Within r2SCAN+D3(BJ), tetragonal Ca2SrTi2O7 [I4/mmm] is found to have a minimum optical phonon frequency ω_min at the Γ point (imaginary modes negative) of 62.78 cm⁻¹, a ⟨ε∞⟩ of 4.940, a directionally averaged long-wavelength refractive index of 2.223 and a Δn (ne − no) of -0.015.
Rb3Bi3Te2SSe3 [Cm] was studied in HSE06, where its formation enthalpy equals -0.76 eV per atom.
trigonal Ga6P2AsSb3 [P3m1] (uniaxially strained by +2.4% along [0001]) was studied in r2SCAN, where its calculated VBM–CBM gap equals 0.00 eV.
orthorhombic Lu2ScInGaN5 [Imm2] was studied in HSE06 (remark: doubtful: the cell and its end members may not have kept one structure), where its ΔE_mix vs. Imm2 Sc3InGaN5 and Imm2 Lu3InGaN5 equals 12.21 meV/atom.
MgLu3O [Pm-3m] (+3% biaxial strain in the (111) plane, other dimensions held) was studied in HSE06, where its calculated VBM–CBM gap equals 0.00 eV.
LaCd2HgSi [I4mm] was studied in PET-OMat-S (machine-learned potential), where its G_VRH equals 33.11 GPa, its isotropic Young's modulus in the Voigt–Reuss–Hill (VRH) scheme equals 85.06 GPa, its C11 equals 107.6 GPa, its C12 equals 44.98 GPa, its C13 equals 46.88 GPa and its C33 equals 99.12 GPa.
Within HSE06, tetragonal ZrTiAg [I4mm] (uniaxially strained by -1% along [100]) is found to have a calculated VBM–CBM gap of 0.00 eV.
Within PET-MAD-S 1.6 (machine-learned potential), orthorhombic Ca2BiInS5 [Cmc2_1] is found to have a volume per atom of 23.8 A^3/atom.
rhombohedral ordered Sn0.5Ge0.25Si0.25 [R3m] was studied in PBEsol, where its volume per atom equals 27.8 A^3/atom.
trigonal YCu2P2 [P-3m1] was studied in HSE03, where its calculated VBM–CBM gap equals 0.00 eV.
Within LDA, tetragonal Rh2Co3 [I4/mmm] is found to have a D(E) averaged from about 0.4 eV below to about 0.4 eV above EF of 1.470 states/eV per atom, a spin polarization around the Fermi energy of -15.99 % and a highest spin moment of any atom of 1.575 μB.
orthorhombic CsPSSe2 [Immm] (+1.6% axial strain along [100] at fixed cross-section) was studied in r2SCAN+SOC, where its strain energy Es equals 0.665 meV/atom and its uniaxial stress σ (positive in tension) equals 0.373 GPa.